1. unsupported (001) nanosheet of 6 cation layers taken from the Pbcn polymorph of GeO2 (isostructural with α-PbO2), indexed on a 4.3 × 5.3 × 4.8 Å cell, 2×1 cell, with 2 H2O taken up on each face per 46 Å² cell: LDA on r²SCAN+rVV10 geometries (remark: not checked against measurements; sensitive to the arrangement of H) magnitude of the difference between its faces' vacuum levels 0.00 eV
2. non-crystalline In–Ga–Zn oxide with [In]:[Ga]:[Zn] = 3:2:1, Ga atom (bonded to 4 O; 2.57 Å from the defect) at interstitial H (charge +1; as a hydroxyl; nearest metals Ga at 2.4 Å, Ga at 2.6 Å, Ga at 2.6 Å, In at 2.6 Å and In at 2.9 Å): r²SCAN (remark: not checked against measurements; a learned potential made the glass; without the cell's charged background, about 0.2 eV higher per unit of positive charge; with the core hole its sign may differ) initial-state Ga 1s binding-energy shift (relative to its element's mean in the defect-free film) 0.18 eV, initial-state Ga 1s binding-energy shift (relative to the same atom without the defect) 0.17 eV
3. non-crystalline In–Ga–Zn oxide with [In]:[Ga]:[Zn] = 5:1:3, O atom (neighbours Zn at 1.98 Å (which has 5 O), In at 2.13 Å (6 O), In at 2.20 Å (4 O), In at 2.23 Å (6 O); 3.9 Å from the defect) at an O vacancy holding one H (charge -1; as H on metal; the missing O was bonded to 4 In; nearest metals In at 1.8 Å, In at 1.9 Å, In at 2.1 Å, In at 2.8 Å and Ga at 3.7 Å): LAK on r²SCAN geometries (remark: such values missed their lab check; a learned potential made the glass; it may ionize in a larger cell; metals trap two of the electrons, and in HSE06 such forms are almost never as stable as charge +1; the sign means little, as η is near 1) quadrupole coupling C_Q of ¹⁷O 2.95 MHz, field-gradient asymmetry η 0.98
4. beta-ZrF4 (-111), reaction ZrH2* + F* + H2(g) → ZrH3* + HF(g) at a top Zr atom (originally bonded to 6 F), 1.80 nm² cell: rev-vdW-DF2//r²SCAN+rVV10 (remark: not checked against measurements) reaction energy of the ligand's uptake 1.93 eV
5. TiI4* + SiI3* → TiI3* + SiI4* on the Si/Ti-terminated C54-TiSi2(131) surface, Miller indices referred to axes a < b < c: harmonic transition-state theory on RPBE//rev-vdW-DF2 (remark: only an estimate, as no saddle converged; a reactant or product has no intact minimum) log10 of the forward rate constant in s⁻¹ (200 °C, per site at unit coverages) -0.3, log10 of the forward rate constant in s⁻¹ (300 °C, per site at unit coverages) 2.0, log10 of the forward rate constant in s⁻¹ (400 °C, per site at unit coverages) 3.5
6. aqueous cleavage of the Ge-Si bond of Ge(OH)-Si at a corner of a ten-atom cage cut from silicon and capped with H, as on a (111) face, with Si elsewhere (a cluster model of SiGe) by F⁻, 3 further explicit waters, etchant at 1 mol/L, direct path with no adduct: r²SCAN-D4/SMD//B3LYP-D4 (remark: this method missed its lab check) Gibbs energy of the reactant complex relative to the separated reactants (25 °C) 20.2 kJ/mol, Gibbs energy of the transition state relative to the separated reactants (Ge-F forms, Ge-Si breaks and H transfer, 25 °C) 130.1 kJ/mol, Gibbs energy of the product complex relative to the separated reactants (25 °C) 38.4 kJ/mol
7. H interstitial in amorphous In-Ta-O (In:Ta = 5:1), mean over sites: HSE06 (remark: a learned potential made the glass; not checked against measurements) lowest single-hop barrier (charge +1, the proton moves to another O) 0.59 eV
8. amorphous InZnO_x (In/Zn = 5/1), O atom (bonded to 4 In; 3.21 Å from the defect) at an O vacancy holding two H (charge +2; as one H on metal and a hydroxyl; the missing O was bonded to 3 In; nearest metals In at 1.9 Å, In at 2.2 Å, In at 2.7 Å, In at 3.1 Å and In at 3.3 Å): r²SCAN (remark: not checked against measurements; a learned potential made the glass; without the cell's charged background, about 0.2 eV higher per unit of positive charge; with the core hole its sign may differ) initial-state O 1s binding-energy shift (relative to its element's mean in the defect-free film) 0.18 eV, initial-state O 1s binding-energy shift (relative to the same atom without the defect) 0.05 eV
9. wurtzite GaN alloyed with Be and Si at 25% and 25% of the cation sites, respectively, stress-free, one quasi-random Ga24Be12Si12N48 cell, uniform polarization reversal through the layered hexagonal structure: LDA (remark: the same calculation in r2SCAN+rVV10 missed its lab check; real films switch at far lower fields) intrinsic coercive field from the path's steepest slope (forward) 41.3 MV/cm, intrinsic coercive field from the path's steepest slope (backward) 42.4 MV/cm
10. corundum (alumina), carbon atom occupying an aluminum lattice site adjacent to an yttrium atom occupying an aluminum lattice site, in its lowest form at each charge: r²SCAN (remark: not checked against measurements) transition level above valence band (+1/0) 3.78 eV, pressure coefficient of the transition level's height above the valence band (+1/0) -11 meV/GPa, pressure coefficient of the transition level's depth below the conduction band (+1/0) 60 meV/GPa
11. solid Hf(C9H19O4Si2)2(OSiMe3)2 (C9H19O4Si2 has SMILES C[Si](C)(C)OC(=O)C=C([O-])O[Si](C)(C)C), molecular crystal, space group C2/c, 2 formula units per primitive cell, hypothetical packing copied from the Zr analogue: r²SCAN+rVV10//rev-vdW-DF2 (remark: the same calculation in rev-vdW-DF2 missed its lab check on differences between like compounds; melting and decomposition are ignored) log10 of the vapor pressure in Pa (25 °C) -6.1, log10 of the vapor pressure in Pa (100 °C) -0.4, log10 of the vapor pressure in Pa (150 °C) 2.3, log10 of the vapor pressure in Pa (200 °C) 4.4, sublimation temperature at a vapor pressure of 1 Torr 419 K
12. ordered Mg0.25Zn0.75Se (space group P-43m, no. 215), yttrium atom occupying a magnesium lattice site, an ordered alloy: r²SCAN with HSE06 band edges (remark: this method missed its lab check) highest stable charge 1 e, lowest stable charge 0.00 e
13. IrAl (space group Pm-3m, no. 221), silver diffusion via vacancies, on Al's site, paired with a vacancy of Al: optB86b-vdW on r²SCAN geometries (remark: the same calculation in r2SCAN missed its lab check; may not be converged with the cell's size) activation energy of diffusion at a fixed vacancy concentration 2.70 eV
14. HI adsorbate on RhSi(011) in the MnP structure type (axis setting b < a < c), Si-terminated and precovered with 8.8 I atoms per nm², 1.58 nm² cell: r²SCAN+rVV10//rev-vdW-DF2 (remark: the same calculation in rev-vdW-DF2 missed its lab check on clean surfaces) adsorption energy (negative if bound) -0.34 eV
15. C (space group Fd-3m), Mg on C's site next to Sn on C's site, charge +1, spin 1/2, about Cs symmetry, nucleus: Sn with 6 C at 1.97 to 2.31 Å and 1 Mg at 2.26 Å, part of the defect, 1.99 Å from the atom with the most spin: r²SCAN on HSE06 geometries (remark: the isotropic part lacks core polarization) isotropic ¹¹⁹Sn hyperfine coupling a 721 MHz, axial ¹¹⁹Sn hyperfine coupling b (A∥ = a + 2b) -45.3 MHz
16. bare monoclinic ZrO2(-111), ordered monolayer of the carboxylic acid C12H22O2 (R-COOH → RCOO* + H*, R = undec-10-enyl, H* on a surface anion): rev-vdW-DF2 (remark: this kind of calculation missed its lab check) packing density with the lowest energy per molecule (out of 2.25 and 4.51) 2.25 molecules/nm²
17. transition state of the gas-phase oxygen transfer NbHCp2 + N2O → NbH(O)Cp2 + N2, singlet path: ωB97X-D3(BJ) magnitude of the imaginary frequency 725 cm-1, Nb-N distance (shorter additional bond between the two reactants) 2.26 Å, Nb-N Mayer bond order (shorter additional bond between the two reactants) 0.48, Nb-N distance (longer additional bond between the two reactants) 2.63 Å, Nb-N Mayer bond order (longer additional bond between the two reactants) 0.17, total Hirshfeld charge on the first reactant's atoms 0.66 e
18. non-crystalline In–Ga–Zn oxide with [In]:[Ga]:[Zn] = 2:1:1, O atom (bonded to 3 In and 1 Ga; 2.48 Å from the defect) at an O vacancy holding one H (charge -1; as H on metal; the missing O was bonded to 3 In and 1 Zn; nearest metals Zn at 1.7 Å, In at 1.9 Å, In at 2.0 Å, In at 2.4 Å and Ga at 3.7 Å): LAK on r²SCAN geometries (remark: such values missed their lab check; a learned potential made the glass; it may ionize in a larger cell; metals trap two of the electrons, and in HSE06 such forms are almost never as stable as charge +1) quadrupole coupling C_Q of ¹⁷O -1.93 MHz
19. amorphous InZnO_x (In/Zn = 2/1), O atom (bonded to 3 In and 1 Zn; 2.73 Å from the defect) at an O vacancy holding two H (charge +2; as one H on metal and a hydroxyl; the missing O was bonded to 2 In and 2 Zn; nearest metals Zn at 2.2 Å, In at 2.2 Å, Zn at 2.3 Å, In at 2.6 Å and In at 2.9 Å): r²SCAN (remark: not checked against measurements; a learned potential made the glass; includes a lasting rearrangement of the glass; without the cell's charged background, about 0.2 eV higher per unit of positive charge; with the core hole its sign may differ) initial-state O 1s binding-energy shift (relative to its element's mean in the defect-free film) 0.37 eV, initial-state O 1s binding-energy shift (relative to the same atom without the defect) -0.15 eV
20. HfO2 with an interfacial layer of SiO2 on Si0.5Ge0.5(001) strained to match silicon, added F atom (bonded to 1 Si at 1.60 Å; 0.4 Å into the amorphous SiO2 from the Si0.5Ge0.5/SiO2 interface at the channel's upper face) at a Si dangling bond (backed by one Ge, one O and one Si) with added F (charge 0; 0.2 Å into the Si0.5Ge0.5 from the Si0.5Ge0.5/SiO2 interface at the channel's upper face) in a stack: HSE06 (remark: one small model of the interface; the alloy is an ordered stand-in) intrinsic-atomic-orbital (IAO) charge of F (ground state) -0.54 e
21. amorphous InGaO_x (In/Ga = 2/1), Ga atom (bonded to 5 O; 3.96 Å from the defect) at an O vacancy holding one H (charge +1; as H on metal; the missing O was bonded to 3 In and 1 Ga; nearest metals In at 2.2 Å, In at 2.2 Å, In at 2.2 Å, Ga at 2.3 Å and Ga at 4.0 Å): r²SCAN (remark: such values missed their lab check; a learned potential made the glass) quadrupole coupling C_Q of ⁷¹Ga -13.9 MHz, field-gradient asymmetry η 0.66
22. platinum dialuminide (PtAl2) (space group Fm-3m, no. 225), carbon interstitial, most stable site, C taken from diamond: r²SCAN+rVV10 on rescaled r²SCAN geometries (remark: not checked against measurements; the lowest interstitial has a host atom off its site, which may take a high barrier to reach; in the undisturbed crystal it would dissolve less, bind to vacancies more strongly and perhaps move faster) solution energy (without zero-point energy) 2.17 eV
23. tetragonal (P42/nmc) HfO2 with Mg on 6.25% of the cation sites and Nb on 12.5% of the cation sites, stress-free, one quasi-random Hf26Nb4Mg2O64 cell: PBEsol (remark: not checked against measurements; the tetragonal cell is distorted, and is tetragonal only on average; the cell is held, and may deform if free) mean optical permittivity 5.31
24. iridium monosilicide (IrSi) (space group Pnma, no. 62), indium atom occupying an iridium lattice site, rich limits set by the pure elements or spontaneous vacancies, ignoring other compounds: r²SCAN (remark: not checked against measurements) solution energy (Ir-rich, In from bulk In) 1.81 eV, solution energy (Si-rich, In from bulk In) 0.34 eV
25. Re on Mo's site in amorphous Mo2C, mean over sites: RPBE on r²SCAN geometries (remark: not checked against measurements; a learned potential made the glass; sites were chosen for an easy hop of the host's atom) binding energy to a neighbouring Mo vacancy (positive if they attract) 0.05 eV, barrier to hop into a neighbouring Mo vacancy 1.15 eV, activation energy of the vacancy hop relative to Mo's own (barrier difference less binding) 0.28 eV
26. [Zn(C2H6O7P2)(H2O)4] in water, octahedral, singlet, ligand bound by 2 phosphoryl O, protonated at alcohol O and phosphoryl O ×2; ligand, in any protonation state: 1-hydroxyethane-1,1-diphosphonate: B3LYP-D4/C-PCM with 12 explicit outer waters number of hydrogen bonds accepted from the outer waters 6
27. HfZrO4 (space group Pc), N on O's site next to Y on Zr's site, polar orthorhombic phase, Hf and Zr in alternate (001) planes, charge +3, at a 3-fold site of O, C1 symmetry: PBEsol at r²SCAN's lattice mean distance from N to 2 O neighbours (for the defect's N) 1.350 Å
28. the reaction CH2CH* → CH2* + CH* on Ir(100): rev-vdW-DF2 (remark: this method missed its lab check) activation barrier from the adsorbed reactant 0.84 eV
29. amorphous In-Ga-Zn oxide (In:Ga:Zn = 2:1:2), Zn atom (bonded to 4 O; 3.76 Å from the defect) at interstitial H (charge +1; as a hydroxyl; nearest metals Zn at 2.5 Å, Ga at 2.5 Å, Zn at 2.5 Å, In at 2.7 Å and In at 2.7 Å): r²SCAN (remark: such values missed their lab check; a learned potential made the glass; includes a lasting rearrangement of the glass) quadrupole coupling C_Q of ⁶⁷Zn 12.5 MHz, field-gradient asymmetry η 0.69
30. AlH(CH3)2* dissociation to Al(CH3)2* + H* on the Al/Sc termination of Al3Sc(111), Cp-precovered at 3.0 nm⁻², 2.03 nm² cell: harmonic transition-state theory on rev-vdW-DF2 (remark: this method missed its lab check on clean surfaces' barriers; the surface itself rearranges; may include a further rebuilding of the surface) log10 of the forward rate constant in s⁻¹ (200 °C) 12.3, log10 of the forward rate constant in s⁻¹ (300 °C) 12.4, log10 of the forward rate constant in s⁻¹ (400 °C) 12.4, log10 of the backward rate constant in s⁻¹ (300 °C, per site at unit coverages) 10.5, log10 of the reaction probability per collision from the gas (300 °C, if the layer doesn't block it) 0.0
31. monoclinic As2Se3 (space group P21/c), Pt on As's site, on the 4e site with 3 Se neighbours at a mean 2.42 Å: r²SCAN+rVV10 with HSE06 band edges zero phonon line (hole capture at charge -1) 1.24 eV, relaxation energy (hole capture at charge -1) 0.47 eV, mean phonon energy (hole capture at charge -1) 10 meV, lower bound on the Huang Rhys factor (hole capture at charge -1) 46.0, classical barrier to nonradiative capture (hole capture at charge -1) 0.31 eV, emission width at 300 K (hole capture at charge -1) 0.37 eV
32. Co (space group P63/mmc), cleavage on the (11-20) plane, cut between atomic planes 1.23 Å apart: PBEsol traction (at a rigid opening of 0.15 Å) 20.6 GPa, traction (at a rigid opening of 0.3 Å) 31.8 GPa, traction (at a rigid opening of 0.45 Å) 36.8 GPa, traction (at a rigid opening of 0.56 Å) 37.7 GPa, traction (at a rigid opening of 0.6 Å) 37.6 GPa, traction (at a rigid opening of 0.8 Å) 34.4 GPa